| Formula | Case | Theory | Shortest N_ads–Al_surf bond distance [angstrom] |
|---|---|---|---|
| clean NiAl(110) with adsorbed NH<sub>3</sub> | molecular adsorbate, areal density 1.08 nm⁻² | vdW-DF2 | 2.14 |